Calculated properties

Task: estimate the r2SCAN meta-GGA result for tetragonal GdP2Ru2(103) surface [I4/mmm] (Ru-terminated, with P beneath).
Answer: vacuum work function 3.93 eV

Task: estimate the r2SCAN meta-GGA result for inverse Heusler Fe2NiSi(111) surface (Fe-terminated, with Ni beneath).
Answer: vacuum work function 3.86 eV

Task: estimate the r2SCAN meta-GGA result for tetragonal AlFe6Ge(100) surface [P4/mmm] (terminated by 4 Fe, with Fe2AlGe beneath).
Answer: vacuum work function 4.60 eV

Q: What does r2SCAN meta-GGA give for rhombohedral Al3Gd(10-11) surface [R-3m] (GdAl-terminated, with Gd beneath)?
A: The vacuum work function is 3.14 eV.

Task: estimate the r2SCAN meta-GGA result for orthorhombic LaNiSi2(010) surface [Cmcm] (Ni-terminated, with 2 Si beneath).
Answer: vacuum work function 4.76 eV

Task: estimate the r2SCAN meta-GGA result for rhombohedral Fe5NiO8(10-11) surface [R-3m] (Fe-terminated, with 4 O beneath).
Answer: vacuum work function 4.67 eV

Q: What does r2SCAN meta-GGA give for the (010) surface of Ca2ZnSi3 [Fmmm] (ending in ZnSi3 over 2 Ca)?
A: The vacuum work function is 4.84 eV.

Q: What does r2SCAN meta-GGA give for monoclinic Co2Ir(100) surface [Cm] (Co-terminated, with Ir beneath)?
A: The vacuum work function is 4.72 eV.

Q: What does r2SCAN+rVV10 give for tetragonal SSb4Y5(001) surface [I4/m] (SSb4Y5-terminated, with SSb4Y5 beneath)?
A: The vacuum work function is 3.64 eV.

Q: What does r2SCAN meta-GGA give for rhombohedral CaMg2Ni9(0001) surface [R-3m] (terminated by half a plane of Ni, with Mg beneath)?
A: The vacuum work function is 3.53 eV.

Q: What does r2SCAN meta-GGA give for cubic silicon diphosphide(110) surface (terminated by SiP2 (out of Si2P2), with P beneath)?
A: The vacuum work function is 5.02 eV.

Task: estimate the r2SCAN meta-GGA result for the (101) surface of SmCuP2 [I4/mmm] (ending in half a plane of P over P and Cu).
Answer: vacuum work function 4.57 eV

Q: What does r2SCAN meta-GGA give for the (10-10) surface of LaNiP [P63/mmc] (ending in Ni (out of NiP) over P (out of NiP) and 2 La)?
A: The vacuum work function is 3.40 eV.

Q: What does r2SCAN meta-GGA give for orthorhombic Co2CuY2(101) surface [Immm] (terminated by half a plane of Cu, with Y beneath)?
A: The vacuum work function is 2.89 eV.

Q: What does r2SCAN meta-GGA give for the (10-11) face of rhombohedral iridium(VI) oxide (IrO3) [R-3c] (terminated by half a plane of O, with O and Ir beneath)?
A: The vacuum work function is 6.79 eV.

Q: What does r2SCAN meta-GGA give for monoclinic Br3C6Ce5(001) surface [C2/m] (Br-terminated, with Br and Ce beneath)?
A: The vacuum work function is 3.94 eV.

Task: estimate the r2SCAN meta-GGA result for monoclinic Al4Mo(010) surface [Cm] (Mo-terminated, with Al beneath).
Answer: vacuum work function 4.35 eV

Q: What does r2SCAN meta-GGA give for hexagonal In3La3Pd2Zn(11-21) surface [P-62m] (terminated by 2 Pd, with 2 La beneath)?
A: The vacuum work function is 3.25 eV.

Task: estimate the r2SCAN meta-GGA result for orthorhombic NiPTa(100) surface [Pnma] (Ta-terminated, with Ni beneath).
Answer: vacuum work function 3.77 eV

Q: What does r2SCAN meta-GGA give for orthorhombic PdYZn(001) surface [Pnma] (Y-terminated, with Pd beneath)?
A: The vacuum work function is 3.04 eV.

Q: What does r2SCAN meta-GGA give for the (111) surface of Nb3Ir [Pm-3n] (ending in 3 Nb over Ir)?
A: The vacuum work function is 3.69 eV.

Q: What does r2SCAN meta-GGA give for rhombohedral C2NbTi(0001) surface [R-3m] (terminated by half a plane of Ti, with C beneath)?
A: The vacuum work function is 2.85 eV.

Task: estimate the r2SCAN meta-GGA result for 6H-barium ruthenium trioxide(10-10) surface [P63/mmc] (terminated by half a plane of Ba2Ru2, with O beneath).
Answer: vacuum work function 3.29 eV

Q: What does r2SCAN meta-GGA give for the (010) surface of MnCo3Ga2 [Cmmm] (ending in Co over Ga)?
A: The vacuum work function is 4.72 eV.

Task: estimate the r2SCAN meta-GGA result for tetragonal N2TiV(001) surface [P4/mmm] (VN-terminated, with TiN beneath).
Answer: vacuum work function 3.15 eV

Task: estimate the r2SCAN meta-GGA result for cubic Laves phase Fe2Hf(100) surface (terminated by half a plane of Hf, with 2 Fe beneath).
Answer: vacuum work function 3.85 eV

Task: estimate the r2SCAN meta-GGA result for rhombohedral Ga2IrSc4Zn(0001) surface [R-3m] (Zn-terminated, with Sc beneath).
Answer: vacuum work function 4.16 eV

Task: estimate the r2SCAN meta-GGA result for cubic NTaTi3(100) surface [Pm-3m] (Ti2N-terminated, with TiTa beneath).
Answer: vacuum work function 3.54 eV

Task: estimate the r2SCAN meta-GGA result for trigonal As2YbZn2(10-10) surface [P-3m1] (terminated by half a plane of Yb, with ZnAs beneath).
Answer: vacuum work function 2.26 eV

Task: estimate the r2SCAN meta-GGA result for trigonal Al8La3Y(10-10) surface [P3m1] (La2Al-terminated, with 2 Al beneath).
Answer: vacuum work function 2.78 eV

Task: estimate the r2SCAN meta-GGA result for the (10-11) surface of Sc4Pd2CuGa [R-3m] (ending in Sc over Cu).
Answer: vacuum work function 3.32 eV

Task: estimate the r2SCAN meta-GGA result for cubic Al20UV2(100) surface [Fd-3m] (terminated by 2 Al, with 4 Al (out of UAl4) and 2 Al beneath).
Answer: vacuum work function 4.55 eV